DFT results

Compound  Case  Functional  Remark  Result
(101)-oriented α-cristobalite SiO₂ capped with 4.9 NH₂ per nm² of surface  reaction N-H* + Hf(MeCp)2Me(OMe) → N-Hf(MeCp)2Me* + MeOH (Hf(MeCp)2Me(OMe) = methoxo(methyl)bis(methylcyclopentadienyl)hafnium), 1.63 nm² of surface per supercell  r²SCAN+rVV10  this method missed its lab check on barriers; the slab has a lower form; the surface is metastable, as it has a lower form  E_a from the adsorbed state 1.22 eV; TS energy relative to separated reactants 0.26 eV
bare TiN(100)  reaction [C4H9S]* + CCTBA → [C4H9S]Co2(CO)5(C6H10)* + CO (CCTBA = dicobalt hexacarbonyl tert-butylacetylene) at a full inhibitor layer of butanethiol (bound by BuSH → C4H9S* + ½ H2; 5.6 per nm²), 1.78 nm² cell  r²SCAN+rVV10  not checked against measurements; from a constrained structure, not a true saddle; its electronic state is in doubt; the reference layer relaxed to a lower form  E_a from the adsorbed state 6.25 eV
amorphous MoO3 with 4.1 OH per nm² (a model of molybdenum's native oxide)  reaction C2H3O2* + H2O → AcOH + OH* at a full inhibitor layer of acetic acid (bound by AcOH + OH* → C2H3O2* + H2O; 4.1 per nm²), 1.46 nm² cell  HSE06-D3(BJ)//r²SCAN+rVV10  r2SCAN+rVV10 missed its lab check on layers' densities and losses; from a constrained structure, not a true saddle; one patch of a glass that a learned potential made  E_a from the adsorbed state 0.52 eV; TS energy relative to separated reactants 0.13 eV
bare β-Mo2N(001)  reaction MoCl5 → MoCl4* + Cl*, 1.44 nm² of surface per supercell  r²SCAN+rVV10  this method missed its lab check on barriers; r2SCAN+rVV10's magnetism here may be an artefact; the slab has a lower form  E_a from the adsorbed state 0.31 eV; TS energy relative to separated reactants -6.94 eV
bare Ru(0001) surface  reaction [C4H10O3Si]H* + RuO4 → [C4H10O3Si]ORuO2(OH)* at a full inhibitor layer of butyltrihydroxysilane (bound by Si(nBu)(OH)3 → SiC4H11O3* + ½ H2; 5.1 per nm²), 1.57 nm² of surface per supercell  r²SCAN+rVV10  not checked against measurements; the adsorbed precursor is ionized, so this holds only at about one per cell  E_a from the adsorbed state 1.52 eV
amorphous WO3 with 4.1 OH per nm² (a model of tungsten's native oxide), carrying the product of O-H* + Mo(NtBu)2(NMe2)2 → O-Mo(NtBu)2(NMe2)* + HNMe2  reaction Mo(NtBu)2(NMe2)* + H2 → MoH(NtBu)2* + HNMe2, 1.46 nm² of surface per supercell  r²SCAN+rVV10  not checked against measurements; one patch of a glass that a learned potential made; the precursor's own reaction is doubtful  E_a from the adsorbed state 1.37 eV; TS energy relative to separated reactants 1.26 eV; final-state energy with products adsorbed, relative to reactants at infinite separation -0.19 eV; overall reaction energy, separated reactants to separated products 0.59 eV; ΔE_des (gaseous product) 0.78 eV
amorphous HfO₂ surface bearing 6.7 OH groups per nm²  reaction CoCp2 → Co(C5H5)* + C5H5* (CoCp2 = bis(cyclopentadienyl)cobalt), 1.19 nm² of surface per supercell  r²SCAN+rVV10  this method missed its lab check on barriers; a lower path may exist; a spin crossing wasn't calculated; a structure isn't fully relaxed; its electronic state is in doubt; one patch of a glass that a learned potential made; the path was followed in a higher electronic state; the saddle covers only part of the step  E_a from the adsorbed state 1.68 eV; TS energy relative to separated reactants 0.63 eV
pristine cubic TaN(100), distorted  reaction Ru(EtCp)(dmpd) → C14H19Ru* + H* (by C-H scission, with the H going to the surface's N; Ru(EtCp)(dmpd) = (2,4-dimethylpentadienyl)(ethylcyclopentadienyl)ruthenium), 1.54 nm² of surface per supercell  optB88-vdW//r²SCAN+rVV10  r2SCAN+rVV10 missed its lab check on barriers; a higher saddle may lie on the way; a structure isn't fully relaxed; crowded by its periodic images; its electronic state is in doubt; the adsorbed molecule has a nearly broken bond; the ideal slab's distortion is peculiar to this cell  E_a from the adsorbed state 1.80 eV
hydroxylated monoclinic ZrO2(-111), with 4.5 bridging OH per nm², carrying the product of O-H* + MoO2(acac)2 → O-MoO2(acac)* + Hacac  reaction MoO2(acac)* + H2 → MoHO2* + Hacac, 1.33 nm² of surface per supercell  ωB97M-V//r²SCAN+rVV10  not checked against measurements  E_a from the adsorbed state 1.70 eV; TS energy relative to separated reactants 1.50 eV; final-state energy with products adsorbed, relative to reactants at infinite separation 0.54 eV; overall reaction energy, separated reactants to separated products 1.36 eV; ΔE_des (gaseous product) 0.82 eV
hydrogen-passivated Si₀.₅Ge₀.₅(100)-(2×1) surface with a single H on every dimer atom  reaction Ge-H* + MoF6 → Ge-F* + MoHF5, 1.22 nm² of surface per supercell  optB88-vdW//r²SCAN+rVV10  r2SCAN+rVV10 missed its lab check on barriers; a higher saddle may lie on the way; an electron probably moves on adsorption; one random arrangement of the alloy; the path was followed in a higher electronic state  E_a from the adsorbed state 1.02 eV
bare W(110)  reaction MoCl5 → MoCl5* (between the inhibitors) at a full inhibitor layer of 1-octanethiol (bound by OctSH → C8H17S* + ½ H2; 6.1 per nm²), less one molecule per cell,, 1.48 nm² cell  optB88-vdW//r²SCAN+rVV10  not checked against measurements; the adsorbed precursor is ionized, so this holds only at about one per cell; the inhibitors move aside, over an unknown barrier; the top may be a constrained point on the way into the layer  E_a from the adsorbed state 0.64 eV
bare Mo(110) surface  reaction C3H9Si* → CH3* + C2H6Si* at a full inhibitor layer of (diethylamino)trimethylsilane (bound by SiMe3(NEt2) → C4H10N* + SiC3H9*; 1.3 per nm²), 1.54 nm² of surface per supercell  RPBE//r²SCAN+rVV10  r2SCAN+rVV10 missed its lab check on layers' densities and losses  E_a 0.51 eV
bare Pt(111) surface  reaction Ru(cymene)(chd) → C16H21Ru* + H* (by C-H scission; Ru(cymene)(chd) = (1,3-cyclohexadiene)(p-cymene)ruthenium), 1.07 nm² of surface per supercell  rev-vdW-DF2//r²SCAN+rVV10  r2SCAN+rVV10 missed its lab check on barriers; a higher saddle may lie on the way; crowded by its periodic images; its electronic state is in doubt; the adsorbed molecule has a nearly broken bond  E_a from the adsorbed state 0.92 eV
Si(100)-(2×1), with one H on each dimer atom, carrying the product of Si-H* + Ru(cymene)(chd) → Si-Ru(cymene)(chd·H)*  reaction Ru(cymene)(chd·H)* + H2 → Ru(chd·H)(H2)* + cymene (with further changes of bonds), 1.18 nm² of surface per supercell  rev-vdW-DF2//r²SCAN+rVV10  not checked against measurements; a lower path may exist; the precursor's own reaction is doubtful  E_a from the adsorbed state 1.18 eV; TS energy relative to separated reactants 1.10 eV
bare Ir(111) surface  reaction RuCp2 → Ru(C5H5)* + C5H5* (RuCp2 = bis(cyclopentadienyl)ruthenium), 1.02 nm² of surface per supercell  r²SCAN+rVV10  this method missed its lab check on barriers; crowded by its periodic images; from a constrained structure, not a true saddle; the adsorbed molecule has a nearly broken bond  E_a from the adsorbed state 1.73 eV
pristine TiC(100)  reaction Ru(EtCp)2 → Ru(EtCp)* + EtCp* (Ru(EtCp)2 = bis(ethylcyclopentadienyl)ruthenium), 1.21 nm² of surface per supercell  r²SCAN+rVV10  this method missed its lab check on barriers; a structure isn't fully relaxed; crowded by its periodic images  E_a from the adsorbed state 2.20 eV; TS energy relative to separated reactants 1.21 eV
amorphous Al₂O₃ surface bearing 7.2 OH groups per nm²  reaction O-H* + SiHCl3 → O-SiCl3* + H2, 1.11 nm² of surface per supercell  HSE06-D3(BJ)//r²SCAN+rVV10  r2SCAN+rVV10 missed its lab check on barriers; a higher saddle may lie on the way; includes a surface proton's move; one patch of a glass that a learned potential made; other bonds change too; the slab has a lower form  E_a from the adsorbed state 0.77 eV
bare Co(0001) surface  reaction RuCpEt(CO)2 → C9H9O2Ru* + H* (by C-H scission; RuCpEt(CO)2 = dicarbonyl(cyclopentadienyl)(ethyl)ruthenium), 0.84 nm² of surface per supercell  rev-vdW-DF2//r²SCAN+rVV10  r2SCAN+rVV10 missed its lab check on barriers  E_a from the adsorbed state 0.27 eV; TS energy relative to separated reactants -1.73 eV
4H-SiC(0001), with one H on each top Si atom  reaction Si-H* + MoCl5 → Si-Cl* + MoHCl4, 0.98 nm² cell  HSE06-D3(BJ)//r²SCAN+rVV10  r2SCAN+rVV10 missed its lab check on barriers; on the hexagonally stacked one of this polytype's two terraces  E_a from the adsorbed state 1.29 eV; TS energy relative to separated reactants 0.72 eV
OH-terminated wz-CoO(0001), 5.7 bridge-bonded OH per nm², a model for cobalt's native oxide  reaction O-H* + HfCp2Me2 → O-Hf(C5H5)2Me* + CH4 (HfCp2Me2 = bis(cyclopentadienyl)dimethylhafnium), 1.40 nm² of surface per supercell  r²SCAN+rVV10  this method missed its lab check on barriers; an approximate top, which may be no true saddle; the saddle covers only part of the step  E_a from the adsorbed state 0.47 eV; TS energy relative to separated reactants -0.39 eV
bare Cu(111) surface  reaction Mn(EtCp)2 → Mn(EtCp)* + EtCp* (Mn(EtCp)2 = bis(ethylcyclopentadienyl)manganese), 0.88 nm² of surface per supercell  rev-vdW-DF2//r²SCAN+rVV10  r2SCAN+rVV10 missed its lab check on barriers; crowded by its periodic images; includes a change of spin, on which the methods differ by about 1 eV  E_a from the adsorbed state 1.07 eV
germanium (100) surface, 2×1 dimer reconstruction, with one hydrogen atom on each dimer atom  reaction Ru(tmm)(CO)3 → Ru(tmm)(CO)2* + CO (Ru(tmm)(CO)3 = tricarbonyl(trimethylenemethane)ruthenium), 1.28 nm² of surface per supercell  ωB97M-V//r²SCAN+rVV10  r2SCAN+rVV10 missed its lab check on barriers  E_a from the adsorbed state 1.59 eV; TS energy relative to separated reactants 1.07 eV